Simulation summary

wurtzite ZnS (P63mc)
functional: PBEsol
mean lattice thermal conductivity at 300 K: 41.73 W/(m K)
lattice thermal conductivity across the c axis at 300 K: 41.77 W/(m K)
lattice thermal conductivity along the c axis at 300 K: 41.65 W/(m K)
mean lattice thermal conductivity at 300 K with a single isotope of each element: 47.60 W/(m K)
observed: ZnS (cubic, F-43m): thermal conductivity 26.6 W/(m K) (single crystal, 298 K); ZnS (phase not stated): thermal conductivity 27 W/(m K) (polycrystal, CVD, multispectral grade); ZnS (wurtzite, P63mc): thermal conductivity 27 W/(m K) (in the basal plane)